DFT results

At the HSE06 level, Sb3O3(BO3) (P63/m) shows a static dielectric constant ε0 of 12.3.
According to r²SCANh, K2AgAuS2 (P21/c) has a static dielectric constant ε0 of 6.2.
According to r²SCAN+U, with HSE06's ε∞, Mn3TiO8 (Pm) has a static dielectric constant ε0 of 19.8.
At the HSE06 level, bismuth magnesium titanate (R3) shows a static dielectric constant ε0 of 37.3.
At the HSE06 level, K2Li4Lu4O9 (C2/m) shows a static dielectric constant ε0 of 13.8.
According to r2SCAN, MgZnO2 (Pmc2_1) has a static dielectric constant ε0 of 7.0.
According to r2SCAN, forsterite (Mg2SiO4) (Pnma) has a static dielectric constant ε0 of 6.8. Experiment gives it a static permittivity of 6.2 (forsterite, orthorhombic).
At the r²SCAN+U, with HSE06's ε∞ level, Na6SrCaFe4(PO4)6 (R-3) shows a static dielectric constant ε0 of 11.1.
At the HSEsol level, BaPb4O5 (P4/n) shows a static dielectric constant ε0 of 14.0.
According to r²SCANh, LiAlAs2 (Pca2_1) has a static dielectric constant ε0 of 17.8.
At the r²SCANh level, Li5Nb5WO18 (P3) shows a static dielectric constant ε0 of 37.9.
At the r²SCANh level, Ba2Pb2Ti3GeO12 (R3m) shows a static dielectric constant ε0 of 157.6.